Q: What does r²SCAN give for LaSn [Cmmm]?
A: The spectral extent of optical hyperbolicity is 0.00 eV and the average interband contribution to Im(ε) in the 800–2500 nm range is 32.

Task: estimate the r²SCAN result for Ir2SnSi [Pmmn].
Answer: spectral extent of optical hyperbolicity 0.00 eV and average interband contribution to Im(ε) in the 800–2500 nm range 17

Task: estimate the r²SCAN result for Zr2WB6 [P6/mmm].
Answer: spectral extent of optical hyperbolicity 0.00 eV and average interband contribution to Im(ε) in the 800–2500 nm range 31

Q: What does r²SCAN give for Au3ZnGa [P21/m]?
A: The spectral extent of optical hyperbolicity is 0.00 eV and the average interband contribution to Im(ε) in the 800–2500 nm range is 56.

Q: What does r²SCAN give for LaAuZn [P63/mmc]?
A: The spectral extent of optical hyperbolicity is 0.00 eV and the average interband contribution to Im(ε) in the 800–2500 nm range is 43.

Q: What does r2SCAN+rVV10 give for NiPd3Te8 [C2/m]?
A: The spectral extent of optical hyperbolicity is 0.00 eV and the average interband contribution to Im(ε) in the 800–2500 nm range is 52.

Q: What does r²SCAN give for iridium monoboride [P4/nmm]?
A: The spectral extent of optical hyperbolicity is 0.00 eV and the average interband contribution to Im(ε) in the 800–2500 nm range is 27.

Task: estimate the r²SCAN result for GdRh3Si2 [P6/mmm].
Answer: spectral extent of optical hyperbolicity 0.00 eV and average interband contribution to Im(ε) in the 800–2500 nm range 30

Task: estimate the r²SCAN result for LaMg3Rh8 [R3m].
Answer: spectral extent of optical hyperbolicity 0.00 eV and average interband contribution to Im(ε) in the 800–2500 nm range 59

Q: What does r²SCAN give for ScMg5Pd2 [Immm]?
A: The spectral extent of optical hyperbolicity is 0.00 eV and the average interband contribution to Im(ε) in the 800–2500 nm range is 48.

Task: estimate the r²SCAN result for Sc2Ga3Sn3 [Pmmm].
Answer: spectral extent of optical hyperbolicity 0.00 eV and average interband contribution to Im(ε) in the 800–2500 nm range 55

Task: estimate the r²SCAN result for La3RhC4 [C2/m].
Answer: spectral extent of optical hyperbolicity 0.00 eV and average interband contribution to Im(ε) in the 800–2500 nm range 36

Task: estimate the r²SCAN result for Ca2AuSn [P4/mmm].
Answer: spectral extent of optical hyperbolicity 0.29 eV and average interband contribution to Im(ε) in the 800–2500 nm range 20

Q: What does r²SCAN give for La2Pt4In5 [Fmmm]?
A: The spectral extent of optical hyperbolicity is 0.00 eV and the average interband contribution to Im(ε) in the 800–2500 nm range is 36.

Q: What does r²SCAN give for Rh7Sn3 [C2/m]?
A: The spectral extent of optical hyperbolicity is 0.00 eV and the average interband contribution to Im(ε) in the 800–2500 nm range is 55.

Task: estimate the r²SCAN result for BaLa3Ru [Pmmm].
Answer: spectral extent of optical hyperbolicity 0.00 eV and average interband contribution to Im(ε) in the 800–2500 nm range 32

Q: What does r²SCAN give for Sc2RhIr [P4/mmm]?
A: The spectral extent of optical hyperbolicity is 0.00 eV and the average interband contribution to Im(ε) in the 800–2500 nm range is 54.

Task: estimate the r²SCAN result for CaBe2Ge2-type TbIr2Si2.
Answer: spectral extent of optical hyperbolicity 0.00 eV and average interband contribution to Im(ε) in the 800–2500 nm range 31

Task: estimate the r²SCAN result for Sr2Pt6SiB [R-3m].
Answer: spectral extent of optical hyperbolicity 0.00 eV and average interband contribution to Im(ε) in the 800–2500 nm range 33

Task: estimate the r²SCAN result for BaPdGaAl [R3m].
Answer: spectral extent of optical hyperbolicity 0.00 eV and average interband contribution to Im(ε) in the 800–2500 nm range 23

Q: What does r²SCAN give for La3ThN4 [Cmmm]?
A: The spectral extent of optical hyperbolicity is 0.00 eV and the average interband contribution to Im(ε) in the 800–2500 nm range is 0.32.

Q: What does r²SCAN give for Sr2Ni4ZnAs3 [P-4m2]?
A: The spectral extent of optical hyperbolicity is 0.00 eV and the average interband contribution to Im(ε) in the 800–2500 nm range is 23.

Task: estimate the r²SCAN result for CaIrGa [Imma].
Answer: spectral extent of optical hyperbolicity 0.00 eV and average interband contribution to Im(ε) in the 800–2500 nm range 29

Q: What does r²SCAN give for BaPdPtGa2 [I-4m2]?
A: The spectral extent of optical hyperbolicity is 0.00 eV and the average interband contribution to Im(ε) in the 800–2500 nm range is 30.